SOGGA gives rhombohedral Ba$_{2}$SrV$_{2}$O$_{8}$ (space group R$\bar{3}$m) (remark: doubtful: it includes the strain energy of another functional's geometry) a ΔH$_{f}$ of -2.89 eV per atom.